Calculated properties

- orthorhombic Pd7Ag5 [#25], Pd-site Pt (PtPd) (site 1 of 5), 1/21 substitution: r2SCAN lattice parameter a 2.805 Å, lattice constant b 8.418 Å, unit-cell parameter c 8.026 Å, average of the 12 shortest interatomic distances from the doping site 2.820 Å, change in cell volume per atom 0.041 %
- cubic InTe [#225], In-site Ta (TaIn), 1/16 substitution: r2SCAN lattice parameter a 6.240 Å, average of the 6 shortest interatomic distances from the doping site 2.816 Å, change in cell volume per atom 0.608 %
- monoclinic Fe4CoNi11 [#12]: PBEsol lattice parameter a 8.576 Å, lattice constant b 4.919 Å, unit-cell parameter c 8.564 Å
- rhombohedral CdIn4P4Se [#160]: r2SCAN lattice parameter a 4.194 Å, unit-cell parameter c 51.81 Å, mass per unit volume 4.889 g/cm³, average distance from each atom to its closest neighbor 2.554 Å, minimum distance between any two atoms 2.512 Å
- orthorhombic FeCoSi [#62], Si-site Al (AlSi), 1/8 substitution: PBEsol lattice parameter a 4.800 Å, lattice constant b 3.752 Å, unit-cell parameter c 7.070 Å, average of the 10 shortest interatomic distances from the doping site 2.458 Å, change in cell volume per atom 1.574 %
- enargite Cu3AsS4, As-site Ti (TiAs), 1/4 substitution: r2SCAN lattice parameter a 7.374 Å, lattice constant b 6.401 Å, unit-cell parameter c 6.152 Å, average of the 4 shortest interatomic distances from the doping site 2.289 Å, change in cell volume per atom 0.315 %
- CaSb [P-62m]: r2SCAN lattice parameter a 8.395 Å, unit-cell parameter c 6.449 Å
- A15 Nb3Al, Nb-site Zn (ZnNb), 1/24 substitution: r2SCAN lattice parameter a 5.176 Å, average of the 14 shortest interatomic distances from the doping site 3.029 Å, change in cell volume per atom -0.425 %
- VNi [Cmmm]: r2SCAN lattice parameter a 6.376 Å, lattice constant b 5.967 Å, unit-cell parameter c 2.474 Å, mass per unit volume 7.735 g/cm³, average distance from each atom to its closest neighbor 2.454 Å, average distance from Ni to its 13 nearest neighbors 2.626 Å
- FeCoNi2 [P-3m1]: PBEsol lattice parameter a 2.460 Å, unit-cell parameter c 8.068 Å, mass per unit volume 9.116 g/cm³, average distance from each atom to its closest neighbor 2.457 Å, minimum distance between any two atoms 2.456 Å
- tetragonal Cs2WSBr5 [#107], S-site P (PS), 1/4 substitution: r2SCAN lattice parameter a 7.564 Å, unit-cell parameter c 10.86 Å, mean nearest-neighbor distance d_NN of the dopant site 2.127 Å, change in cell volume per atom 0.332 %
- tetragonal CsCd4P3 [#123]: r2SCAN lattice parameter a 4.441 Å, unit-cell parameter c 10.70 Å
- 4H-ZnS, Zn-site Sc (ScZn) (site 2 of 2), 1/16 substitution: r2SCAN lattice parameter a 3.834 Å, unit-cell parameter c 12.55 Å, average of the 4 shortest interatomic distances from the doping site 2.476 Å, change in cell volume per atom 2.029 %
- cubic CuInAl4O8 [#216]: r2SCAN lattice parameter a 8.217 Å
- orthorhombic La4PtPd3 [#25], Pd-site In (InPd) (site 2 of 3), dopant: In, 8.33%: r2SCAN lattice parameter a 3.986 Å, lattice constant b 4.649 Å, unit-cell parameter c 11.21 Å, average of the 9 shortest interatomic distances from the doping site 3.200 Å, change in cell volume per atom 1.713 %
- orthorhombic TiSi6C7 [#44], C-site Ge (GeC) (site 4 of 4), dopant: Ge, 2.86%: HSE06 lattice parameter a 3.112 Å, lattice constant b 22.25 Å, unit-cell parameter c 4.382 Å, average of the 4 shortest interatomic distances from the doping site 2.318 Å, change in cell volume per atom 1.715 %
- trigonal BaPtAs2O8 [#147], As-site Mo (MoAs), 1/6 substitution: r2SCAN lattice parameter a 5.023 Å, unit-cell parameter c 7.864 Å, average of the 4 shortest interatomic distances from the doping site 1.787 Å, change in cell volume per atom 1.829 %
- Cd7HgSe7Te [P3m1]: r2SCAN lattice parameter a 4.382 Å, unit-cell parameter c 28.60 Å
- hexagonal TiPdIn [#189]: r2SCAN lattice parameter a 7.701 Å, unit-cell parameter c 3.037 Å, mass per unit volume 8.595 g/cm³, average distance from each atom to its closest neighbor 2.767 Å, average distance from Pd to its 11 nearest neighbors 2.846 Å
- monoclinic Al6NP4As [#6]: r2SCAN lattice parameter a 6.511 Å, lattice constant b 3.772 Å, unit-cell parameter c 9.230 Å
- tetragonal ordered HgSe0.4Te0.6 [#119]: r2SCAN lattice parameter a 4.560 Å, unit-cell parameter c 31.90 Å, mass per unit volume 7.729 g/cm³, average distance from each atom to its closest neighbor 2.761 Å, minimum distance between any two atoms 2.716 Å
- lithium niobite (LiNbO2), Nb-site Cd (CdNb), 1/8 substitution: r2SCAN lattice parameter a 2.937 Å, unit-cell parameter c 10.40 Å, average of the 6 shortest interatomic distances from the doping site 2.241 Å, change in cell volume per atom 2.045 %
- monoclinic PbSnSSe [#8]: r2SCAN lattice parameter a 14.78 Å, lattice constant b 4.159 Å, unit-cell parameter c 8.958 Å
- trigonal Mg3Sc9O2 [#164], Mg-site Zn (ZnMg) (site 1 of 2), 1/6 substitution: r2SCAN lattice parameter a 6.358 Å, unit-cell parameter c 7.803 Å, average of the 12 shortest interatomic distances from the doping site 3.144 Å, change in cell volume per atom -1.692 %
- rhombohedral Mg4AuSn [#166]: r2SCAN lattice parameter a 4.641 Å, unit-cell parameter c 22.94 Å
- orthorhombic CsC2N2I3 [#59], N-site P (PN), 1/8 substitution: r2SCAN lattice parameter a 6.876 Å, lattice constant b 16.49 Å, unit-cell parameter c 4.733 Å, mean nearest-neighbor distance d_NN of the dopant site 1.551 Å, change in cell volume per atom 1.988 %
- orthorhombic CoPdNi10 [#44]: r2SCAN lattice parameter a 2.502 Å, lattice constant b 8.180 Å, unit-cell parameter c 12.87 Å
- orthorhombic ordered VMoGe1.5Si2.5 [#38], vanadium-site Hf (Hf(V)) (next to 3 Ge and 7 Si), 1/6 substitution: r2SCAN lattice parameter a 9.160 Å, lattice constant b 4.576 Å, unit-cell parameter c 7.979 Å, average of the 10 shortest interatomic distances from the doping site 2.707 Å, change in cell volume per atom 2.070 %
- Ge-III, substitutional Se (SeGe) (site 1 of 2), 1/48 substitution: r2SCAN lattice parameter a 5.964 Å, unit-cell parameter c 7.142 Å, average of the 4 shortest interatomic distances from the doping site 2.631 Å, change in cell volume per atom 0.899 %
- tetragonal Np2Pd2In [#127]: PBEsol (remark: not the ground state) lattice parameter a 7.502 Å, unit-cell parameter c 3.776 Å, mass per unit volume 12.53 g/cm³, average distance from each atom to its closest neighbor 2.835 Å, minimum distance between any two atoms 2.799 Å
- trigonal PdFeTe2 [#164]: PBEsol lattice parameter a 3.975 Å, unit-cell parameter c 5.504 Å
- tetragonal LaZnGa3 [#107]: r2SCAN lattice parameter a 4.350 Å, unit-cell parameter c 10.48 Å